First-principles data

amorphous SiO2 with 4.1 OH per nm², C atom (in C12H34N4Zr; bonded to 2 H, N and C; one of 4 alike) of reacted Zr(NEtMe)4 (turned into C12H34N4Zr (with H2 from the slab, on O)), coverage 0.69 per nm² | HSE06 ΔSCF on r2SCAN+rVV10 geometries (remark: its lab check passed, but had no case like this; one small patch, and a learned potential made the glass; the surface is metastable, as it has a lower form; other products may be lower) | core-level C 1s binding energy (from the vacuum level of the adsorbate-free surface, calibrated to one measured line) 291.52 eV
uncovered (0001) face of cobalt, C atom (bonded to 3 H and C; one of 2 alike) of intact adsorbed acetylacetone (enol), adsorbed at an areal density of 1.19/nm² | RPBE ΔSCF on r2SCAN+rVV10 geometries (remark: its lab check passed, but had no case like this) | core-level C 1s binding energy (from the Fermi level, calibrated to one measured line) 284.58 eV
bare TiN(100), C atom (in C3H5O2; bonded to 2 H and 2 C) of reacted EtCOOH (split into C3H5O2 (on Ti) and H (on Ti)), coverage 0.86 per nm² | PBEsol ΔSCF on r2SCAN+rVV10 geometries (remark: its lab check passed, but had no case like this; other products may be lower; the hole is probably overscreened in this small cell; a charge-transfer final state, so the main line may lie higher) | core-level C 1s binding energy (from the Fermi level, calibrated to one measured line) 286.10 eV
bare Si(100) slab with p(2×2) dimer buckling, C atom (in C5H7O; bonded to O and 2 C) of reacted acetylacetone (enol) (split into C5H7O (on Si) and OH (on Si)), adsorbed at an areal density of 0.85/nm² | PBEsol ΔSCF on r2SCAN+rVV10 geometries (remark: other products may be lower; less sure, as electrons probably drifted into a level that the hole pulls down) | core-level C 1s binding energy (from the vacuum level of the adsorbate-free surface, calibrated to one measured line) 291.22 eV
uncovered (111) face of iridium, C atom (bonded to H and 2 C, and to Ir of the surface; C-C 1.50 to 1.52 Å, C-surface Ir 2.10 Å; one of 2 alike) of intact adsorbed RuCp2, adsorbed at an areal density of 0.98/nm² | PBEsol ΔSCF on r2SCAN+rVV10 geometries (remark: its lab check passed, but had no case like this; partly dissociated, with a bond stretched by over 18%; at best metastable, as a reacted form is lower) | core-level C 1s binding energy (from the Fermi level, calibrated to one measured line) 283.75 eV
amorphous Al2O3 with 7.2 F per nm², C atom (bonded to 3 H and C) of intact adsorbed EtOH, coverage 0.90 per nm² | HSE06 ΔSCF on r2SCAN+rVV10 geometries (remark: its lab check passed, but had no case like this; one small patch, and a learned potential made the glass; the surface is metastable, as it has a lower form) | core-level C 1s binding energy (from the vacuum level of the adsorbate-free surface, calibrated to one measured line) 291.62 eV
bare RuAl (110) substrate, C atom (bonded to H and 2 C, and to Ru of the surface; one of 3 alike) of intact adsorbed pyridine, adsorbed at an areal density of 1.00/nm² | RPBE ΔSCF on r2SCAN+rVV10 geometries (remark: its lab check passed, but had no case like this) | core-level C 1s binding energy (from the Fermi level, calibrated to one measured line) 284.19 eV
clean m-ZrO₂(1̄11), C atom (in C2H6N; bonded to 3 H and N; C-N 1.43 Å) of reacted Zr(NMe2)4 (split into C6H18N3Zr (on O and Zr) and C2H6N (on Zr)), adsorbed at an areal density of 0.75/nm² | r2SCAN ΔSCF on r2SCAN+rVV10 geometries (remark: its lab check passed, but had no case like this; other products may be lower) | core-level C 1s binding energy (from the vacuum level of the adsorbate-free surface, calibrated to one measured line) 290.35 eV
hydroxylated monoclinic HfO2(-111), with 2.3 terminal OH and 2.3 bridging OH per nm², C atom (bonded to H and 2 C) of intact adsorbed hexafluoroacetylacetone (enol), coverage 0.76 per nm² | r2SCAN ΔSCF on r2SCAN+rVV10 geometries (remark: its lab check passed, but had no case like this; at best metastable, as a reacted form is lower; a bond of the surface opens) | core-level C 1s binding energy (from the vacuum level of the adsorbate-free surface, calibrated to one measured line) 289.65 eV
bare NiAl(110), C atom (bonded to O and Mo, and to Ni and Al of the surface; one of 2 alike) of intact adsorbed Mo(CO)6, coverage 1.08 per nm² | r2SCAN ΔSCF on r2SCAN+rVV10 geometries (remark: its lab check passed, but had no case like this; at best metastable, as a reacted form is lower) | core-level C 1s binding energy (from the Fermi level, calibrated to one measured line) 285.44 eV
uncovered (110) face of molybdenum, C atom (in C12H11Mo; bonded to H, 2 C and Mo; one of 6 alike) of reacted Mo(C6H6)2 (split into C12H11Mo (on Mo) and H (on Mo)), adsorbed at an areal density of 0.89/nm² | r2SCAN ΔSCF on r2SCAN+rVV10 geometries (remark: its lab check passed, but had no case like this; other products may be lower) | core-level C 1s binding energy (from the Fermi level, calibrated to one measured line) 284.53 eV
hydroxylated (0001) surface of wurtzite ZnO with 5.6 bridging OH groups per nm², C atom (in C6H6N; bonded to H and 2 C; one of 5 alike) of the adsorbed product of the step OH* + aniline → NHPh* + H2O, adsorbed at an areal density of 0.92/nm² | r2SCAN ΔSCF on r2SCAN+rVV10 geometries (remark: the slab has an unscreened polarization field; the slab's own field lowers the top's lines by roughly 0.2 eV against the substrate's; the product may have lower forms) | core-level C 1s binding energy (from the vacuum level of the adsorbate-free surface, calibrated to one measured line) 287.44 eV